{"formula": "RuPtSb6", "sg": "C2/m, No. 12", "xc": "r2SCAN+rVV10", "net magnetization [μB per atom]": 0.00}
{"formula": "YTaIr2Sb2", "sg": "Pmm2, No. 25", "xc": "r²SCAN", "net magnetization [μB per atom]": 0.00}
{"formula": "Lu4Sc9Si2S11", "sg": "P-1, No. 2", "xc": "r²SCAN", "net magnetization [μB per atom]": 0.00}
{"formula": "orthorhombic NH4H2PO4", "xc": "r2SCAN+rVV10", "net magnetization [μB per atom]": 0.00}
{"formula": "LaPr6Pd", "sg": "P-6m2, No. 187", "xc": "r²SCAN", "remark": "4f moments left out; the magnetic order is undecided", "net magnetization [μB per atom]": 0.00}
{"formula": "Fe8Co7Pd", "sg": "Pm-3m, No. 221", "xc": "r²SCAN", "net magnetization [μB per atom]": 2.35}
{"formula": "Ca4HfN4", "sg": "P-1, No. 2", "xc": "r²SCAN", "net magnetization [μB per atom]": 0.00}
{"formula": "zircon terbium vanadate", "xc": "r²SCAN", "remark": "4f moments left out", "net magnetization [μB per atom]": 0.00}
{"formula": "K4Cu3O2(BO3)", "sg": "P-4", "xc": "r2SCAN+U", "net magnetization [μB per atom]": 0.00}
{"formula": "Cu3BS4", "sg": "I-42m, No. 121", "xc": "r²SCAN", "net magnetization [μB per atom]": 0.00}
{"formula": "VP2O6", "sg": "C2/c, No. 15", "xc": "r2SCAN+U", "net magnetization [μB per atom]": 0.00}
{"formula": "BeAlB3O7", "sg": "P-43m, No. 215", "xc": "r²SCAN", "net magnetization [μB per atom]": 0.00}
{"formula": "HgZnS2", "sg": "I-42d", "xc": "r2SCAN+rVV10", "net magnetization [μB per atom]": 0.00}
{"formula": "Tl2In", "sg": "I4/mmm, No. 139", "xc": "optB86b-vdW", "net magnetization [μB per atom]": 0.00}
{"formula": "Cs2Zn2As2Cl", "sg": "I4/mmm, No. 139", "xc": "r²SCAN", "net magnetization [μB per atom]": 0.00}
{"formula": "GaSbSeS2", "sg": "Cmc2_1, No. 36", "xc": "optB88-vdW", "net magnetization [μB per atom]": 0.00}